Simulation summary

Within HSE06 + spin-orbit coupling, hole-type charge carriers in In2O(PO4) [P-1] is found to have a Seebeck coefficient at 600 K (doping 1e+18 per cm³) of 759 μV/K, a Seebeck coefficient at 600 K (doping 1e+19 per cm³) of 560 μV/K, a Seebeck coefficient at 600 K (doping 1e+20 per cm³) of 362 μV/K and a Seebeck coefficient at 600 K (doping 1e+21 per cm³) of 166 μV/K.
When Mg3Si2O5(OH)4 (serpentine) is measured, the Debye temperature is 540 K (from elastic constants). Within r²SCAN+rVV10, lizardite (Mg3Si2O5(OH)4) [P31m] is found to have a highest phonon frequency of 3852 cm-1, a mean phonon frequency of 735 cm-1, a Debye temperature of the mean phonon frequency of 1411 K, a widest phonon gap of 2682 cm-1, a zero point energy of 136.8 meV/atom and an isochoric specific heat at 298 K of 0.970 J/(g K).
Within DFT-r2SCAN, A15 Mo3Sn [Pm-3n] (at 600 K) is found to have a frequency below which heat is carried (50%) of 106 cm-1 and a frequency below which heat is carried (90%) of 199 cm-1.
Sn2Sb2Se5 [P-3m1] was studied in r²SCAN+rVV10, where its calculated least direct gap with spin-orbit coupling equals 0.21 eV.
K2LiCuH4 [Fddd] was studied in DFT-r2SCAN (remark: has imaginary modes), where its most imaginary phonon frequency equals -32 cm-1 and its highest phonon frequency equals 1389 cm-1.
Electrons in Cu2CdSiSe3S [Cm] was studied in r²SCAN + spin-orbit coupling (remark: The undoped crystal's own electrons and holes change the coefficient by 10 μV/K or more up to 10¹⁸ per cm³ at 900 K, and the second set's often at heavier doping and lower temperature too. Those values hang on the gap, and on giving electrons and holes the same relaxation time. r2SCAN usually makes a gap too narrow. HSE06 gives these bands a gap of 1.64 eV), where its Seebeck coefficient at 300 K (doping 1e+18 per cm³) equals -246 μV/K, its Seebeck coefficient at 300 K (doping 1e+19 per cm³) equals -91 μV/K and its Seebeck coefficient at 300 K (doping 1e+20 per cm³) equals -26 μV/K.
Within DFT-r2SCAN, K5La4Si4O16F [I-4] is found to have a nearest neighbours (Si–O) of 1.63 Å, a nearest neighbours (La–O) of 2.45 Å, a nearest neighbours (K–O) of 2.60 Å, a nearest neighbours (La–F) of 2.75 Å and a nearest neighbours (K–F) of 2.77 Å.
K2GeAs2 [Ibam] was studied in r²SCAN + spin-orbit coupling (remark: The undoped crystal's own electrons and holes change the coefficient by 10 μV/K or more up to 10¹⁸ per cm³ at 900 K, and the second set's often at heavier doping and lower temperature too. Those values hang on the gap, and on giving electrons and holes the same relaxation time. r2SCAN usually makes a gap too narrow. HSE06 gives these bands a gap of 1.58 eV), where its undoped Seebeck coefficient (600 K) equals -70 μV/K and its undoped Seebeck coefficient (900 K) equals -94 μV/K.
Mobile electrons in ZnIn2Se2S2 [P1] was studied in HSE06 + spin-orbit coupling, where its Seebeck coefficient at 600 K (doping 1e+18 per cm³) equals -372 μV/K, its Seebeck coefficient at 600 K (doping 1e+19 per cm³) equals -186 μV/K and its Seebeck coefficient at 600 K (doping 1e+20 per cm³) equals -59 μV/K.
half-Heusler ZrCoBi was studied in DFT-r2SCAN (remark: signs depend on the cell's orientation), where its ions' part of the Pockels coefficient (r41) equals -1.21 pm/V.
Within r²SCAN+rVV10, Cs2La2PaSe6 [C2/m] (at 300 K) is found to have a lattice thermal conductivity of 1.4 W/(m K), an isotopically pure lattice thermal conductivity of 1.4 W/(m K), a lattice thermal conductivity in 100 nm grains of 1.1 W/(m K), a lattice thermal diffusivity of 1.3 mm²/s, an isochoric heat capacity of 1.07 MJ/(m³ K) and a heat capacity weighted anharmonic linewidth percent of frequency of 1.8.
Within HSE06 + spin-orbit coupling, BaAg2SnS4 [I222] is found to have a undoped Seebeck coefficient (a, 900 K) of -247 μV/K, a undoped Seebeck coefficient (b, 900 K) of 36 μV/K and a undoped Seebeck coefficient (c, 900 K) of -209 μV/K.
Within r²SCAN + spin-orbit coupling, TmAgSn [P63mc] (remark: The undoped crystal's own electrons and holes change the coefficient by 10 μV/K or more up to 10²⁰ per cm³ at 300 K, up to 10²¹ at 600 K and up to 10²¹ at 900 K, and the second set's often at heavier doping and lower temperature too. Those values, of which some even have their sign reversed, hang on the overlap, and on giving electrons and holes the same relaxation time. r2SCAN can close a real gap. In the DFT code and without spin-orbit coupling, HSE06 gives these bands no gap) is found to have a undoped Seebeck coefficient (300 K) of -14 μV/K, a undoped Seebeck coefficient (600 K) of -25 μV/K and a undoped Seebeck coefficient (900 K) of -31 μV/K.
KBPO4F [Cc] (at 600 K) was studied in DFT-r2SCAN, where its frequency below which heat is carried (50%) equals 246 cm-1 and its frequency below which heat is carried (90%) equals 625 cm-1.
Within HSE06 + spin-orbit coupling, mobile electrons in PtAu2F6 [P21/c] is found to have a Seebeck coefficient at 900 K (doping 1e+18 per cm³) of -764 μV/K, a Seebeck coefficient at 900 K (doping 1e+19 per cm³) of -573 μV/K, a Seebeck coefficient at 900 K (doping 1e+20 per cm³) of -375 μV/K and a Seebeck coefficient at 900 K (doping 1e+21 per cm³) of -181 μV/K.
BaCa5As4 [C2/m] was studied in r²SCAN+rVV10 (remark: has imaginary modes; without LO-TO splitting), where its top optical phonon equals 254 cm⁻¹.
K3Ca2UO6 [C2/m] was studied in r²SCAN+U, where its mean on site force constant (K) equals 53 N/m, its mean on site force constant (Ca) equals 141 N/m, its mean on site force constant (U) equals 497 N/m and its mean on site force constant (O) equals 126 N/m.
Within r²SCAN + spin-orbit coupling, mobile electrons in Hf(SO4)2 [Pnma] is found to have a Seebeck coefficient at 300 K (doping 1e+18 per cm³) of -658 μV/K, a Seebeck coefficient at 300 K (doping 1e+19 per cm³) of -460 μV/K, a Seebeck coefficient at 300 K (doping 1e+20 per cm³) of -263 μV/K and a Seebeck coefficient at 300 K (doping 1e+21 per cm³) of -81 μV/K.
Within DFT-r2SCAN, CoGaGe [P4/nmm] is found to have a highest mode slope of 4.0 cm-1/GPa, a highest mode Gruneisen parameter of 1.83, a least Gruneisen parameter of modes from 50 cm-1 of 1.4 and a bulk modulus of 129 GPa.
Within HSE06 + spin-orbit coupling, Zr3Pd4Bi4 [I-42m] is found to have a undoped carriers of each sign (300 K) of 4.2e+14 per cm³, a undoped carriers of each sign (600 K) of 2.8e+17 per cm³ and a undoped carriers of each sign (900 K) of 3.8e+18 per cm³.
AgCu3In4Te8 [P1] was studied in r²SCAN+rVV10 and r²SCAN (remark: signs depend on the cell's orientation), where its piezoelectric stress coefficient (e31) equals 0.00 C/m², its piezoelectric stress coefficient (e32) equals 0.00 C/m², its piezoelectric stress coefficient (e33) equals 0.00 C/m², its piezoelectric stress coefficient (e34) equals 0.00 C/m², its piezoelectric stress coefficient (e35) equals -0.04 C/m² and its piezoelectric stress coefficient (e36) equals -0.01 C/m².
Within DFT-r2SCAN, BaCr2S4 [Pmmn] is found to have a mean on site force constant (Ba) of 75 N/m, a mean on site force constant (Cr) of 185 N/m and a mean on site force constant (S) of 128 N/m.
H2SeO4 [P212121] was studied in r²SCAN+rVV10, where its vibrational free energy (50 K) equals 139 meV/atom, its vibrational free energy (100 K) equals 137 meV/atom, its vibrational free energy (200 K) equals 128 meV/atom, its vibrational free energy (298 K) equals 113 meV/atom, its vibrational free energy (600 K) equals 42 meV/atom and its vibrational free energy (1000 K) equals -99 meV/atom.
Within DFT-r2SCAN, Eu2GeOsO8 [C2] (at 600 K) is found to have a frequency below which heat is carried in 100 nm grains (50%) of 62 cm-1 and a frequency below which heat is carried in 100 nm grains (90%) of 147 cm-1.
Within r²SCAN and r²SCAN+rVV10, Cs3Sb2Br9 [P-3m1] is found to have an electronic permittivity of 4.27, an ionic permittivity of 6.73, a refractive index of 2.07, a birefringence of 0.017, a reflectance below the gap of 0.121 and an electronic polarisability of 63.9 Å³ per formula unit.
Within HSE06 + spin-orbit coupling, hole-type charge carriers in Cu(C4H4N2)(SCN) [P21] is found to have a Seebeck coefficient at 600 K (doping 1e+18 per cm³) of 668 μV/K, a Seebeck coefficient at 600 K (doping 1e+19 per cm³) of 470 μV/K, a Seebeck coefficient at 600 K (doping 1e+20 per cm³) of 276 μV/K and a Seebeck coefficient at 600 K (doping 1e+21 per cm³) of 121 μV/K.
Hole-type charge carriers in C40 WSi2 was studied in HSE06 + spin-orbit coupling, where its highest power factor over relaxation time (with a coefficient of at least 100 microvolt per K, 300 K) equals 8.7 ×10¹⁰ W/(m K² s) and its highest power factor over relaxation time (with a coefficient of at least 100 microvolt per K, 600 K) equals 31 ×10¹⁰ W/(m K² s).
Within DFT-r2SCAN, orthorhombic Ba2SiO4 [Pnma] is found to have a strongest Raman line of 823 cm-1, a strongest Raman line percent of area of 21, a strongest Raman line efficiency of 32 ×10⁻⁹ per cm per sr, a total Raman efficiency of 150 ×10⁻⁹ per cm per sr and a mean electronic permittivity of 3.35.
Within r²SCAN+U and HSE06, CaInVF6 [P312] is found to have an electronic permittivity of 2.41, an ionic permittivity of 9.79, a refractive index of 1.55, a birefringence of 0.015, a reflectance below the gap of 0.047 and an electronic polarisability of 12.2 Å³ per formula unit.
PdTiO4 [Cmmm] (at 600 K) was studied in DFT-r2SCAN, where its frequency below which heat is carried (50%) equals 125 cm-1 and its frequency below which heat is carried (90%) equals 304 cm-1.
MnZrS3 [P21/m] was studied in r²SCAN and PBEsol+U, where its strongest infrared line equals 235 cm-1, its strongest infrared line's intensity equals 540 km/mol, its total infrared intensity equals 2591 km/mol and its highest polar longitudinal frequency equals 374 cm-1.
Ag2In2TeS3 [C2] was studied in r²SCAN+rVV10 and r²SCAN, where its largest shear thickness coupling k2 equals 5.2 %, its largest clamped film e31f equals 0.36 C/m² and its largest harvesting figure equals 1.4 GPa.